DFT-r2SCAN gives N2V3(0001) [R-3c] (d_slab = 4.7 Å) a density of electronic states g(E) within roughly 0.2 eV on either side of the Fermi level of 1.248 states/eV per atom.
DFT (LDA) gives Au2BaSbSn(100) [I-4m2] (d_slab = 4.7 Å) a density of electronic states g(E) within roughly 0.2 eV on either side of the Fermi level of 0.661 states/eV per atom.
DFT-PBEsol predicts that the (11-20) surface of Ba2AuCu [R3m] (6.8 Å film) has a density of electronic states g(E) within roughly 0.2 eV on either side of the Fermi level of 0.735 states/eV per atom.
DFT-PBEsol gives In2Ir(100) [I4/mcm] (d_slab = 12.8 Å) a density of electronic states g(E) within roughly 0.2 eV on either side of the Fermi level of 0.547 states/eV per atom.